Computed values

Bi₂Ag₃Rb₂Fr [R3̄m] / PET-MAD-S 1.6 (machine-learned potential) / polycrystalline shear modulus in the Voigt-Reuss-Hill approximation 9.12 GPa / Young's modulus (Voigt–Reuss–Hill average) 23.27 GPa / elastic stiffness coefficient c11 28.00 GPa / elastic stiffness coefficient c12 11.61 GPa / elastic stiffness coefficient c13 11.55 GPa / elastic stiffness coefficient c33 30.05 GPa
LaAuZn2Ga [I4mm] / MACE-MPA-0 (machine-learned potential) / polycrystalline shear modulus in the Voigt-Reuss-Hill approximation 23.91 GPa / Young's modulus (Voigt–Reuss–Hill average) 64.36 GPa / elastic stiffness coefficient c11 97.43 GPa / elastic stiffness coefficient c12 44.21 GPa / elastic stiffness coefficient c13 63.90 GPa / elastic stiffness coefficient c33 91.59 GPa
WLiNa₂O₃F₃ [R3] / PET-OMAD-S (machine-learned potential) / polycrystalline shear modulus in the Voigt-Reuss-Hill approximation 23.91 GPa / Young's modulus (Voigt–Reuss–Hill average) 61.62 GPa / elastic stiffness coefficient c11 84.24 GPa / elastic stiffness coefficient c12 31.66 GPa / elastic stiffness coefficient c13 30.52 GPa / elastic stiffness coefficient c33 82.75 GPa
Al₃Mg₃Sb₃SO₂ [Cm] / PBEsol / polycrystalline shear modulus in the Voigt-Reuss-Hill approximation 14.22 GPa / Young's modulus (Voigt–Reuss–Hill average) 39.23 GPa / VRH Poisson's ratio 0.379 / longitudinal sound speed in the polycrystalline material 4.464 km/s / polycrystalline shear wave velocity 1.969 km/s / θ_D^el 236.2 K
Sc₄Sr₃O₉ [R3̄m] / rigid-ion Morse (force field) / polycrystalline shear modulus in the Voigt-Reuss-Hill approximation 67.34 GPa / Young's modulus (Voigt–Reuss–Hill average) 172.4 GPa / elastic stiffness coefficient c11 228.0 GPa / elastic stiffness coefficient c12 83.24 GPa / elastic stiffness coefficient c13 69.89 GPa / elastic stiffness coefficient c33 275.4 GPa
RbN₃ [R3̄m] / PBEsol / polycrystalline shear modulus in the Voigt-Reuss-Hill approximation 4.06 GPa / Young's modulus (Voigt–Reuss–Hill average) 11.23 GPa / elastic stiffness coefficient c11 20.28 GPa / elastic stiffness coefficient c12 9.72 GPa / elastic stiffness coefficient c13 14.48 GPa
GaInAlBAs₄ [Pm] / PET-OMAD-S (machine-learned potential) / polycrystalline shear modulus in the Voigt-Reuss-Hill approximation 39.05 GPa / Young's modulus (Voigt–Reuss–Hill average) 99.01 GPa / max. Γ phonon freq. (computed cell) 555.9 cm^-1 / excess enthalpy over a mechanical mixture of Pmm2 In₂GaBAs₄ and Pmm2 Al₂GaBAs₄ 3.129 meV per atom / VRH Poisson's ratio 0.268 / calculated Vickers hardness (empirical relation) 5.896 GPa
Ca2MgS3 [P-3m1] / PET-OMAD-S (machine-learned potential) / polycrystalline shear modulus in the Voigt-Reuss-Hill approximation 40.74 GPa / Young's modulus (Voigt–Reuss–Hill average) 100.8 GPa / elastic stiffness coefficient c11 114.6 GPa / elastic stiffness coefficient c12 36.81 GPa / elastic stiffness coefficient c13 39.69 GPa / elastic stiffness coefficient c33 113.8 GPa